Compound, Space group, Case, Theory, Remark, Result, experimental value
Ba2GeSi3, Pnma, -, r²SCAN, -, shear elastic modulus 21 GPa; elastic modulus 52 GPa, -
Li4MoO5 (010) surface, P-1, -, r2SCAN+U, -, specific surface energy 0.58 J/m², -
CaCuAl, Imma, (101) surface, r²SCAN, -, vacuum work function 2.44 eV, -
ZnSc11N12 (203) surface, Cmmm, -, PBEsol, -, vacuum work function 4.22 eV, -
Li2CuI3, Cmc21, -, r2SCAN+rVV10, -, density 4.21 g/cm³; formation energy ΔEcp relative to the most competing phases 24 meV/atom; cohesive energy per atom 2.91 eV per atom, -
radium nitrate, Pa-3, -, r2SCAN+rVV10, -, formation energy from the elements -1.21 eV per atom, -
Ir3Pd13Sb16, P2/m, -, r²SCAN, -, formation energy from the elements -0.39 eV per atom, -
YIr3B, Cm, no spin, r²SCAN, -, formation energy from the elements -0.72 eV per atom, -
Ba8Co5Ge7O28, P1, -, r2SCAN+U, -, density 4.99 g/cm³; formation energy ΔEcp relative to the most competing phases 18 meV/atom, -
Hf12PbGe5C6, P-62m, -, r²SCAN, -, density 11.91 g/cm³; formation energy ΔEcp relative to the most competing phases 56 meV/atom; cohesive energy per atom 6.86 eV per atom; N(EF) 0.33 per eV per atom, -
NiPt2Si3 (011) surface, Pnma, without spin polarization, r²SCAN, -, specific surface energy 1.48 J/m², -
Ti2Mo2Tc2Al, R-3m, -, r²SCAN, -, formation energy from the elements -0.37 eV per atom, -
Nd4Si2PO8Cl, P21/m, -, r²SCAN, 4f moments left out, net spin moment 0.00 μB/atom, -
Ca2IrTaO6, P21/c, "neutral O vacancy, O-rich", r²SCAN, -, energy of formation 4.71 eV, -
Sc3SbTe2, Immm, -, r2SCAN+rVV10, -, bulk modulus 69 GPa, -
HfZr3TiTcSe12, P1, -, HSE06, -, calculated band gap 0.69 eV, -
Heusler Ru2TiAl, Fm-3m, (311) surface, r²SCAN, -, specific surface energy 2.75 J/m², -
AgAl9P4Se8, C2, -, HSE06, -, bandgap calculated with spin–orbit coupling (SOC) 2.00 eV, -
4H-gallium(III) arsenide, P63mc, -, r²SCAN, -, shear elastic modulus 47 GPa; elastic modulus 117 GPa, "GaAs (F-43m): shear modulus = 48.7 GPa; GaAs (zincblende, F-43m): Young's modulus = 120 GPa"
Ca2AlSbO6, P21/c, -, r²SCAN, -, formation energy from the elements -2.80 eV per atom, -
gallium orthoarsenate, P-421m, -, r²SCAN, -, density 6.09 g/cm³; formation energy ΔEcp relative to the most competing phases 41 meV/atom; cohesive energy per atom 4.45 eV per atom, "GaAsO4 (hexagonal, P3121): density = 4.2 g/cm³"
Mg4CoV3P16O48, P-1, -, r2SCAN+U, -, shear elastic modulus 45 GPa; elastic modulus 110 GPa, -
Ni16SnSi7O32, P-43m, -, r2SCAN+U, -, V/N 9.6 Å^3/atom, -
AuSbO4, P2/m, -, r2SCAN+rVV10, -, net spin moment 0.00 μB/atom, -